First-principles data

cubic SrTiO3 (Pm-3m), Ga on Sr's site
functional: r²SCAN with HSE06 band edges
remark: such peaks were too low in GaN; this method missed its lab check on levels
emission peak if radiative (hole capture at charge -1): 0.85 eV

bare Rh(111), surface Rh atom (bonded to H and 9 Rh, and to Si of the adsorbate; 0.1 Å above the adsorbate-free surface's top heavy atom; one of 3 alike) beside reacted SiH3Cl (split into ClSi (on Rh) and 3 × H (on Rh)), coverage 1.01 per nm²
functional: RPBE ΔSCF on r²SCAN+rVV10 geometries
remark: its lab check passed, but had no case like this; other products may be lower
core-level Rh 3d5/2 binding energy (from the Fermi level, calibrated to one measured line): 307.03 eV
core-level Rh 3d5/2 binding-energy shift (relative to the substrate's own line): -0.19 eV

Nb at the Σ11 (332) symmetric tilt grain boundary about [11̄0] in bcc Mo, one solute atom per 0.93 nm²
functional: DFT-r2SCAN
remark: not checked against measurements
free-surface segregation energy from a substitutional site in bulk Mo (negative if bound) (solute left where the cleavage finds it): -0.08 eV

wurtzite-phase ZnO(0001) hydroxylated to a coverage of 5.6 bridge-bonded OH per nm², (dimethylamino)trimethylsilane adsorbed, 1.08 nm² cell, gas at 10 Pa
functional: transition-state theory on HSE06-D3(BJ)//r²SCAN+rVV10
remark: not checked against measurements; includes a rearrangement of the surface; the polar slab has an unscreened field
log10 of the equilibrium fractional coverage by the intact molecule, ignoring reactions (250 °C): -6.8

an adlayer of atomic N on Al-terminated Al3Ti(110), 1.4 nm² cell
functional: RPBE//rev-vdW-DF2
remark: not checked against measurements
mean formation energy per adsorbate (0.7 per nm², against N2(g)): -0.84 eV

the reaction Al(hfac)(CH3)2* → Al(hfac)(CH3)* + CH3* on Al-terminated θ-CuAl2(001), hfac: hexafluoroacetylacetonate
functional: RPBE//rev-vdW-DF2
remark: this method puts whole depositions too far uphill
reaction energy (each species adsorbed separately): -0.34 eV

cubic aluminum (Al) (Fm3̄m), in tension along [110], other stresses relaxed
functional: DFT-r2SCAN
shortest Al-Al distance (among the unstrained crystal's neighbours, at the highest stress): 2.77 Å
longest Al-Al distance (among the unstrained crystal's neighbours, at the highest stress): 3.17 Å

calcium-doped Hf₀.₅Zr₀.₅O₂ in the polar Pca2_1 phase, Ca on 3.12% of cation sites with compensating V_O on 1.56% of O sites, (111) film at +1% biaxial strain, one quasi-random Zr16Hf15CaO63 cell, single domain, axis 1 the long one and 3 along the polarization as counted from fluorite
functional: r²SCAN+rVV10
clamped-ion piezoelectric constant e33: 0.59 C/m²
internal-strain part of the piezoelectric constant e33: -1.85 C/m²
clamped-ion elastic constant C33: 421 GPa

β-ZrF4(100), reaction ZrH2* + F* + SiH4(g) → ZrH3* + SiH3F(g) at a top Zr atom (originally bonded to 6 F), 1.54 nm² cell
functional: r²SCAN+rVV10
remark: not checked against measurements
reaction energy of the ligand's uptake: 1.07 eV

amorphous In-Zn oxide (In:Zn = 2:1), hydroxyl's O at interstitial H (charge -1; with two electrons trapped on metals)
functional: LAK on r²SCAN geometries
remark: such values missed their lab check; a learned potential made the glass; most sites may ionize in a larger cell; some sites aren't minima in HSE06; most sites include a lasting rearrangement of the glass; most sites are probably less stable than at charge +1
size of the quadrupole coupling C_Q of ¹⁷O (mean over 8 sites): 5.67 MHz
size of the quadrupole coupling C_Q of ¹⁷O (lowest of 8 sites): 4.90 MHz
size of the quadrupole coupling C_Q of ¹⁷O (highest of 8 sites): 6.79 MHz
scatter (1σ) of the size of the quadrupole coupling C_Q of ¹⁷O (over 8 sites): 0.77 MHz

clean rutile-TiO₂(110) slab, surface Ti atom (bonded to 5 O, and to O of the adsorbate; 1.2 Å below the adsorbate-free surface's top heavy atom) beside the adsorbed product of the step MoO2Cl2 → MoO2Cl* + Cl*, coverage 0.87 per nm²
functional: HSE06 ΔSCF on r²SCAN+rVV10 geometries
remark: its lab check passed, but had no case like this; its calibration, in a metal, may not carry over; the product may have lower forms; less sure for a transition metal in a compound
core-level Ti 2p3/2 binding energy (from the vacuum level of the adsorbate-free surface, calibrated to one measured line): 464.37 eV

beta-gallium oxide (C2/m), C dopant on an O site complexed with a Cl dopant on an O site, charge -1, on the O site with 4 Ga at 1.87 to 2.07 Å and the O site with 3 Ga at 1.84 to 1.94 Å, atom: Cl with 3 Ga at 2.20 to 2.50 Å and 2 O at 2.79 Å, part of the defect
functional: HSE06 ΔSCF on r²SCAN geometries
remark: such values missed their lab check, which had only other elements
core-level Cl 2p binding-energy shift (relative to Cl on O's site at charge +1): -1.29 eV

amorphous In-Ga-Zn-O (In:Ga:Zn = 2:3:1), Ga atom (bonded to 4 O; 3.43 Å from the defect) at an O vacancy holding one H (charge +1; as H on metal; the missing O was bonded to 1 In, 2 Ga and 1 Zn; nearest metals Ga at 2.0 Å, Ga at 2.2 Å, Zn at 2.2 Å, In at 2.6 Å and Ga at 2.9 Å)
functional: DFT-r2SCAN
remark: not checked against measurements; a learned potential made the glass; includes a lasting rearrangement of the glass; without the cell's charged background, about 0.2 eV higher per unit of positive charge; with the core hole its sign may differ
initial-state Ga 1s binding-energy shift (relative to its element's mean in the defect-free film): -0.14 eV
initial-state Ga 1s binding-energy shift (relative to the same atom without the defect): 0.15 eV

α-quartz silica (P3₂21), B dopant on a Si site complexed with interstitial Li, charge 0, C1 but nearly C2 symmetry, local vibrational mode: the 2nd highest of 4, mostly of atoms other than the defect's B, in a phonon gap
functional: DFT-r2SCAN
share of the mode's kinetic energy (on an O 1.52 Å from the defect's B, the higher in share of 2 such): 0.31
share of the mode's kinetic energy (on an O 1.52 Å from the defect's B, the lower in share of 2 such): 0.30
share of the mode's kinetic energy (on a nearby Si, the higher in share of 2 such): 0.16
share of the mode's kinetic energy (on a nearby Si, the lower in share of 2 such): 0.16

the aqueous cleavage of the Si-Si bond of SiH3-SiH3 (a cluster model of silicon) by OH⁻ with N(CH3)4⁺, 3 further explicit waters, etchant at 1 mol/L, its parts already together, associative path
functional: LC-ωPBE-D3(BJ)/SMD//B3LYP-D4
remark: this method missed its lab check
Gibbs energy of the reactant complex relative to the separated reactants (25 °C): 21.0 kJ/mol
Gibbs energy of the first transition state relative to the separated reactants (Si-O forms, 25 °C): 46.0 kJ/mol
Gibbs energy of the first intermediate relative to the separated reactants (adduct, 25 °C): 36.7 kJ/mol
Gibbs energy of the second transition state relative to the separated reactants (Si-Si breaks, 25 °C): 44.8 kJ/mol
Gibbs energy of the second intermediate relative to the separated reactants (with the bond broken and a new group on the center, 25 °C): 38.1 kJ/mol
Gibbs energy of the third transition state relative to the separated reactants (H transfer, 25 °C): 36.4 kJ/mol

electron-impact cracking of MoO₂(OH) gas to MoO(OH)⁺ + O + 2e⁻
functional: PBE0-D3(BJ)//ωB97X-D3(BJ)
remark: not checked against measurements
thermochemical threshold energy at 0 K: 14.08 eV